| Compound | Symmetry | Case | Theory | Remark | Defect formation enthalpy ΔHf [eV] |
|---|---|---|---|---|---|
| TiCo6Al5 | Cmmm, orthorhombic | neutral Co vacancy (next to 6 Al and 2 Ti), relative to the pure elements, supercell of 36 atoms | MACE-MPA-0 (machine-learned potential) | - | 1.3 |
| InGaNAs | Pmm2 | neutral N vacancy, 32-atom cell, from the pure elements | DFT (PBEsol) | - | -0.5 |
| CuF3 | Im-3 | neutral F vacancy, 32-atom cell, F-rich | DFT (PBEsol) | - | 1.3 |
| InGa2P3 | P2 | neutral Ga vacancy (site 2 of 3), 24-atom cell, from the pure elements | MACE-MPA-0 (machine-learned potential) | - | 2.8 |
| RhPdIn2 | P4/mmm, tetragonal | neutral Pd antisite on the Rh site, relative to the pure elements, supercell of 32 atoms | DFT (PBEsol) | - | -0.1 |
| CaLa2Bi9 | P4/mmm | neutral B interstitial, 24-atom cell, from the pure elements | BEEF-vdW | doubtful: it includes the strain energy of another functional's geometry | 2.5 |
| ordered In0.75Al0.25As0.5Sb0.5 | P1, triclinic | neutral In vacancy (site 1 of 3), relative to the pure elements, supercell of 32 atoms | PBEsol+D3 | doubtful: it includes the strain energy of another functional's geometry | 2.5 |
| TiRuNiAl | F-43m | neutral Al-on-Ni antisite, 32-atom cell, from the pure elements | r2SCAN meta-GGA | - | 0.6 |
| ordered In0.125Ga0.625Al0.25P | Pm, monoclinic | neutral H interstitial, relative to the pure elements, supercell of 32 atoms | revTPSS | doubtful: it includes the strain energy of another functional's geometry | 2.0 |
| In3AlNP3 | R3m, rhombohedral | neutral P vacancy (site 2 of 6), relative to the pure elements, supercell of 48 atoms | BEEF-vdW | doubtful: it includes the strain energy of another functional's geometry | 3.4 |
| Sr3InO | Pmma, orthorhombic | neutral Sr vacancy (9-fold site), relative to the pure elements, supercell of 30 atoms | SOGGA | doubtful: it includes the strain energy of another functional's geometry | 2.3 |
| ordered TiPtGe0.25Si0.75 | I-42m, tetragonal | neutral Pt antisite on the Ti site (site 2 of 2), relative to the pure elements, supercell of 24 atoms | optB86b-vdW | doubtful: it includes the strain energy of another functional's geometry | 4.1 |
| Zr2V3W | R-3m, rhombohedral | neutral vanadium antisite on the W site, relative to the pure elements, supercell of 24 atoms | r2SCAN-L | doubtful: it includes the strain energy of another functional's geometry | 0.5 |
| CsCuAs | C2/m, monoclinic | neutral Cu antisite on the As site, relative to the pure elements, supercell of 36 atoms | r2SCAN+SOC | doubtful: it includes the strain energy of another functional's geometry | 2.2 |
| ScPd14Au | P4/mmm, tetragonal | neutral Pd vacancy (site 3 of 5), relative to the pure elements, supercell of 32 atoms | SevenNet-0 (machine-learned potential) | - | 1.1 |
| La8SnSb3Te4 | R-3m, rhombohedral | neutral La vacancy (next to 3 Sb and 3 Te), relative to the pure elements, supercell of 32 atoms | DFT-LDA | doubtful: it includes the strain energy of another functional's geometry | 3.3 |
| NaHgBiF6 | P3 | neutral F vacancy (next to 2 Bi, 8 F, 1 Hg and 1 Na), 27-atom cell, from the pure elements | SevenNet-0+D3(BJ) (machine-learned potential) | - | 2.7 |
| NaInGe | F-43m, cubic | neutral Ge self-interstitial, relative to the pure elements, supercell of 24 atoms | MS-PBEl | doubtful: it includes the strain energy of another functional's geometry | 1.7 |
| Au3Cu5 | Cmmm | neutral Cu-on-Au antisite (next to 4 Au and 8 Cu), 32-atom cell, Cu-rich | DFT (PBEsol) | - | 0.0 |
| HfCo2P2 | P-3m1 | neutral Co vacancy, 30-atom cell, from the pure elements | PET-OMat-S (machine-learned potential) | - | 1.4 |
| CaLu2O4 | Fd-3m, cubic | neutral Ca antisite on the Lu site, relative to the pure elements, supercell of 28 atoms | DFT-LDA | doubtful: it includes the strain energy of another functional's geometry | 3.6 |
| Ru4Ir5 | I4/mmm | neutral Ru vacancy, 27-atom cell, Ru-rich | SevenNet-0 (machine-learned potential) | - | 1.6 |
| TiRuRhIn | F-43m, cubic | neutral Ti antisite on the In site, relative to the pure elements, supercell of 32 atoms | OFR2 | doubtful: it includes the strain energy of another functional's geometry | -0.8 |
| ordered Ta0.25Nb0.75W0.75Mo0.25 | R3m, rhombohedral | neutral Nb vacancy (next to 3 Mo, 6 Nb, 1 Ta and 4 W), relative to the pure elements, supercell of 32 atoms | WC | doubtful: it includes the strain energy of another functional's geometry | 4.1 |